DFT results

Task: estimate the DD-RSH-CAM result for As_{Mg} in cubic ordered Mg₀.₁₂₅Zn₀.₈₇₅Se in F4̄3m (an ordered alloy) (remark: a charge may not be stable).
Answer: transition level above valence band (+3/+2) 0.24 eV and transition level below conduction band (+3/+2) 2.96 eV

Task: estimate the DFT (PBEsol) result for W diffusion along the Rh(111)/Si-terminated 3C-SiC(111) coincidence interface (matched at 4:3 surface cells, rotated by 30°, SiC strained by 0.7% and 0.7%) (remark: the same calculation in r2SCAN missed its lab check; an idealized interface).
Answer: energy of the substitutional W above the most stable state of W there 0.00 eV and energy of the pair of substitutional W and a vacancy on Rh sites above the most stable state of W there 1.46 eV

Task: estimate the DFT (r2SCAN) result for F on N's site next to interstitial H in wurtzite GaN in P63mc (net spin 0 μB at charge +3 and 1 μB at charge +2) (remark: one charge is never the lowest (negative U); the pair isn't bound at some charges; one vibration describes it poorly; from an extrapolated curve; such barriers missed their lab check, and real ones can be far lower).
Answer: classical capture barrier from the configuration-coordinate curves (electron capture at charge +3) 0.08 eV, Marcus capture barrier (electron capture at charge +3) 0.10 eV and Marcus capture barrier (hole capture at charge +2) 0.21 eV

Task: estimate the transition-state theory on r²SCAN+rVV10 result for the reaction O-H* + AlCl3 → O-AlCl2* + HCl (first ligand exchange) on hydroxylated monoclinic ZrO2(-111), with 2.3 terminal OH, 2.3 bridging OH and 2.3 H2O per nm² (1.33 nm² cell) (remark: this method missed its lab check on barriers; a higher saddle may lie on the way; other bonds change too; the products lie above the transition state).
Answer: log10 of the rate constant of crossing the barrier in s⁻¹ (from the adsorbed state, 100 °C) -0.8, log10 of the rate constant of crossing the barrier in s⁻¹ (from the adsorbed state, 200 °C) 2.0, log10 of the rate constant of crossing the barrier in s⁻¹ (from the adsorbed state, 300 °C) 3.9 and log10 of the rate constant of crossing the barrier in s⁻¹ (from the adsorbed state, 400 °C) 5.2